Calculated properties

NbCrMo in Imma by r²SCAN → mean distance from Mo to its 6 nearest neighbours 2.555 Å
Mo<sub>2</sub>PtSe<sub>6</sub> in C2/m by r2SCAN+rVV10 → mean distance from Mo to its 6 nearest neighbours 2.575 Å